{"formula": "a-HfO2 with F coverage of 6.7 nm⁻²", "case": "surface O atom (bonded to 3 Hf, and to C of the adsorbate; 3.0 Å below the adsorbate-free surface's top heavy atom) beside intact adsorbed hexafluoroacetylacetone (enol), coverage 0.84 per nm²", "xc": "PBEsol ΔSCF on r2SCAN+rVV10 geometries", "remark": "its lab check passed, but had no case like this; one small patch, and a learned potential made the glass; the surface is metastable, as it has a lower form; a bond of the surface opens", "core-level O 1s binding energy (from the vacuum level of the adsorbate-free surface, calibrated to one measured line) [eV]": 537.45, "core-level O 1s binding-energy shift (relative to the substrate's own line) [eV]": 1.67}
{"formula": "amorphous InGaZnO4 with 6.9 OH per nm²", "case": "surface O atom (bonded to Zn and Ga, and to Ta of the adsorbate; 0.6 Å below the adsorbate-free surface's top heavy atom) beside the adsorbed product of the step O-H* + Ta(NtBu)(NEt2)3 → O-Ta(NtBu)(NEt2)2* + HNEt2, coverage 0.86 per nm²", "xc": "PBEsol ΔSCF on r2SCAN+rVV10 geometries", "remark": "its lab check passed, but had no case like this; one small patch, and a learned potential made the glass; the surface is metastable, as it has a lower form; the product may have lower forms", "core-level O 1s binding energy (from the vacuum level of the adsorbate-free surface, calibrated to one measured line) [eV]": 534.68, "core-level O 1s binding-energy shift (relative to the substrate's own line) [eV]": 0.04}
{"formula": "bare θ-TaN(0001), ending in Ta", "case": "O atom (bonded to 3 Ta of the surface) of reacted HCOOH (split into CH2O (on Ta) and O (on Ta)), coverage 1.12 per nm²", "xc": "r2SCAN ΔSCF on r2SCAN+rVV10 geometries", "remark": "its lab check passed, but had no case like this; the surface is metastable, as it has a lower form; other products may be lower", "core-level O 1s binding energy (from the Fermi level, calibrated to one measured line) [eV]": 530.42}
{"formula": "bare (-111) surface of monoclinic ZrO2", "case": "surface O atom (bonded to 3 Zr, and to Ti of the adsorbate; 1.1 Å below the adsorbate-free surface's top heavy atom) beside reacted Ti(OiPr)4 (split into C9H21O3Ti (on O and Zr) and C3H7O (on Zr)), coverage 0.56 per nm²", "xc": "r2SCAN ΔSCF on r2SCAN+rVV10 geometries", "remark": "its lab check passed, but had no case like this; other products may be lower", "core-level O 1s binding energy (from the vacuum level of the adsorbate-free surface, calibrated to one measured line) [eV]": 535.18, "core-level O 1s binding-energy shift (relative to the substrate's own line) [eV]": 0.03, "initial-state part of the O 1s shift (relative to the substrate's own line) [eV]": -0.05, "final-state (screening) part of the O 1s shift (relative to the substrate's own line) [eV]": 0.08}
{"formula": "GaN(10-10), with one NH2 on each top Ga and one H on each top N", "case": "O atom (bonded to Mo; accepting an H bond from N; one of 2 alike) of intact adsorbed MoO2Cl2, coverage 1.01 per nm²", "xc": "PBEsol ΔSCF on r2SCAN+rVV10 geometries", "remark": "its lab check passed, but had no case like this; less sure, as electrons probably drifted into a level that the hole pulls down", "core-level O 1s binding energy (from the vacuum level of the adsorbate-free surface, calibrated to one measured line) [eV]": 534.83}
{"formula": "(2×2)-O_hcp/Ru(0001) at θ_O = 0.25", "case": "surface O atom (bonded to 3 Ru, and to Ga of the adsorbate; 0.1 Å above the adsorbate-free surface's top heavy atom) beside intact adsorbed GaCl3, coverage 0.99 per nm²", "xc": "RPBE ΔSCF on r2SCAN+rVV10 geometries", "remark": "its lab check passed, but had no case like this; at best metastable, as a reacted form is lower", "core-level O 1s binding energy (from the Fermi level, calibrated to one measured line) [eV]": 530.82}
{"formula": "hydroxylated bixbyite In2O3(111), with 3.4 bridging OH per nm²", "case": "O atom (in HO2; bonded to O, and to 2 In of the surface) of the adsorbed product of the step OH* + H2O2 → OOH* + H2O, coverage 0.56 per nm²", "xc": "r2SCAN ΔSCF on r2SCAN+rVV10 geometries", "remark": "the product may have lower forms; less sure, as electrons probably drifted into a level that the hole pulls down", "core-level O 1s binding energy (from the vacuum level of the adsorbate-free surface, calibrated to one measured line) [eV]": 536.31, "core-level O 1s binding-energy shift (relative to the substrate's own line) [eV]": 2.44, "final-state (screening) part of the O 1s shift (relative to the substrate's own line) [eV]": 0.74}
{"formula": "bare β-Ga2O3(010)", "case": "surface O atom (bonded to Ga, and to Ti of the adsorbate; 0.8 Å above the adsorbate-free surface's top heavy atom) beside the adsorbed product of the step TiCl4 → TiCl3* + Cl*, coverage 0.73 per nm²", "xc": "r2SCAN ΔSCF on r2SCAN+rVV10 geometries", "remark": "its lab check passed, but had no case like this; the surface is metastable, as it has a lower form; the product may have lower forms", "core-level O 1s binding energy (from the vacuum level of the adsorbate-free surface, calibrated to one measured line) [eV]": 536.75, "core-level O 1s binding-energy shift (relative to the substrate's own line) [eV]": 0.41, "initial-state part of the O 1s shift (relative to the substrate's own line) [eV]": 0.76, "final-state (screening) part of the O 1s shift (relative to the substrate's own line) [eV]": -0.35}
{"formula": "hydroxylated hexagonal La2O3(0001) with a surface OH concentration of 10.0 × 10¹⁴ cm⁻²", "case": "surface O atom (bonded to 3 La, and to Al of the adsorbate; 0.3 Å below the adsorbate-free surface's top heavy atom) beside the adsorbed product of the step O-AlCl2* + H2O → O-AlCl(OH)* + HCl (earlier: AlCl3 monomer binds at O-H and loses Cl as HCl), coverage 0.83 per nm²", "xc": "PBEsol ΔSCF on r2SCAN+rVV10 geometries", "remark": "its lab check passed, but had no case like this; one of several forms of this termination; the surface is metastable, as it has a lower form; the product may have lower forms; a little less sure, as it converged slowly", "core-level O 1s binding energy (from the vacuum level of the adsorbate-free surface, calibrated to one measured line) [eV]": 532.99}
{"formula": "monoclinic HfO2(010) between TiN(001) electrodes with 7.5 more O per nm²", "case": "O atom (bonded to 3 Hf at 2.06 to 2.17 Å; 2.7 Å from the defect's centre; 4.7 Å into the monoclinic HfO2(010) from the electrode's outer plane) at Ti on Hf's site (2.9 Å into the monoclinic HfO2(010) from the electrode's outer plane) in a stack", "xc": "PBEsol ΔSCF on r2SCAN geometries", "remark": "atoms' shifts narrowly missed their lab check; one small model of the interface; the oxide's binding energies are probably too high", "core-level O 1s binding energy (from the Fermi level, calibrated to one measured line) [eV]": 530.31}
{"formula": "orthorhombic Hf0.5Zr0.5O2 thin film between (111)-oriented TiN electrodes, with 5.6 additional oxygen atoms per square nanometer", "case": "O atom (bonded to 2 Ti at 2.02 Å and 2 Zr at 2.08 to 2.80 Å; 2.3 Å from the defect's centre; 1.4 Å outside the electrode's outer plane that the polarization points away from) at interstitial F (2.1 Å into the orthorhombic Hf0.5Zr0.5O2 from the electrode's outer plane that the polarization points away from) in a stack", "xc": "r2SCAN ΔSCF", "remark": "atoms' shifts narrowly missed their lab check; one small model of the interface; the oxide has a head-to-head domain wall; the oxide's binding energies are probably too high", "core-level O 1s binding energy (from the Fermi level, calibrated to one measured line) [eV]": 530.43}
{"formula": "α-Al2O3 (0001) (hydroxylated, bridging OH: 15.3 nm⁻²)", "case": "surface O atom (bonded to H and 2 Al, and to Al of the adsorbate; 0.1 Å above the adsorbate-free surface's top heavy atom) beside the adsorbed product of the step O-AlMe(OiPr)* + H2O → O-Al(OH)(OiPr)* + CH4 (earlier: AlMe2(OiPr) monomer binds at O-H and loses Me as CH4), coverage 0.73 per nm²", "xc": "PBEsol ΔSCF on r2SCAN+rVV10 geometries", "remark": "its lab check passed, but had no case like this; the product may have lower forms", "core-level O 1s binding energy (from the vacuum level of the adsorbate-free surface, calibrated to one measured line) [eV]": 536.77, "core-level O 1s binding-energy shift (relative to the substrate's own line) [eV]": 2.43}